DFT results

amorphous InGaZnO4 with a low mass density of 4.75 g cm⁻³, O atom (bonded to 1 Ga and 2 Zn; 2.66 Å from the defect) at an O vacancy holding one H (charge +1; as H on metal; the missing O was bonded to 1 In and 3 Zn; nearest metals Zn at 1.9 Å, In at 1.9 Å, Zn at 2.0 Å, Zn at 3.1 Å and Zn at 3.2 Å) / LAK on r2SCAN geometries (remark: such values missed their lab check; a learned potential made the glass) / ¹⁷O quadrupole coupling C_Q (eQV_zz/h): 4.90 MHz